Simulation summary

We ran DFT-HSE06 on Ir substituting for In in bixbyite In2O3 in Ia-3, no. 206 (charge +3, spin 3/2, on the In site with 6 O at a mean 2.18 Å, about S6 symmetry) and found that its net spin on all the In atoms is 0.04 electrons, its net spin on all the Ir atoms is 1.64 electrons and its net spin on all the O atoms is 1.32 electrons.